Simulation summary

[PET-OMAD-S (machine-learned potential)] TiWN2 (space group P-6m2): incompressibility = 303 GPa